DFT results

amorphous oxide of Ga and Zn in the atomic ratio 5:1, Ga atom (bonded to 4 O; 3.70 Å from the defect) at an O vacancy holding one H (charge +1; as H on metal; the missing O was bonded to 3 Ga; nearest metals Ga at 1.8 Å, Ga at 2.3 Å, Ga at 3.1 Å, Zn at 3.1 Å and Ga at 3.5 Å)
functional: LAK on r2SCAN geometries
remark: such values missed their lab check; a learned potential made the glass
quadrupole coupling C_Q of ⁷¹Ga: -18.4 MHz

amorphous In-Ga oxide (In:Ga = 1:5), Ga atom (bonded to 4 O at 1.82 to 1.86 Å), defect-free, quenched sample 3
functional: r2SCAN with semicore states
remark: such values missed their lab check; a learned potential made the glass
quadrupole coupling C_Q of ⁷¹Ga: -16.2 MHz